Computed values

According to r2SCAN, Sc2Hf6Zr in Cmcm has a magnetization M of 0.00 μB/atom.
At the PBE level, Cs$_{2}$CaVCl$_{6}$ in No. 225 shows a magnetization M of 0.00 μB/atom.
According to PBE, Rb3Fe2O3(PO4) in Cm has a magnetization M of 0.00 μB/atom.
At the r2SCAN level, Sr$_{2}$HfReO$_{6}$ in No. 87 shows a magnetization M of 0.00 μB/atom.
According to r2SCAN+U, Na$_{2}$Co$_{3}$I$_{8}$ in No. 166 has a magnetization M of 0.00 μB/atom.
At the r2SCAN+rVV10 level, KAg3HgS3 in P-6c2 shows a magnetization M of 0.00 μB/atom.
At the r2SCAN+U level, SrLaFe$_{2}$O$_{6}$ in No. 150 shows a magnetization M of 0.57 μB/atom.
According to r2SCAN+U+rVV10, RbNaMn$_{2}$O$_{4}$ in No. 59 has a magnetization M of 0.00 μB/atom.